First-principles data

| compound | system | method | remark | result |
|---|---|---|---|---|
| MgO (magnesium oxide) | nitrogen replacing oxygen, charge +1, spin 1, about D3d symmetry, nucleus: N with 6 Mg at 2.22 Å, part of the defect and with the most spin | HSE06 | - | principal component of A(¹⁴N) with the smallest absolute value -28.1 MHz; intermediate-magnitude principal value of the ¹⁴N hyperfine tensor 28.2 MHz; ¹⁴N hyperfine A-tensor eigenvalue with the largest absolute value 28.2 MHz; core contribution to A_iso(¹⁴N) -37.1 MHz |
| amorphous Al2O3 film surface with an areal OH density of 7.2/nm² | reaction C5HF6O2* + H* → Hhfac at a full inhibitor layer of hexafluoroacetylacetone (enol) (bound by Hhfac + OH* → C5HO2F6* + H2O; 2.7 per nm²), 1.11 nm² cell | transition-state theory on r2SCAN+rVV10 | this method missed its lab check on layers' densities and losses; one patch of a glass that a learned potential made; the loss may only thin the layer; the slab has a lower form | log10(net TOF / s⁻¹) at 150 °C, without competing reactions -4.3; log10(net TOF / s⁻¹) at 250 °C, without competing reactions 0.2; log10(net TOF / s⁻¹) at 350 °C, without competing reactions 3.1; log10(net TOF / s⁻¹) at 450 °C, without competing reactions 5.1 |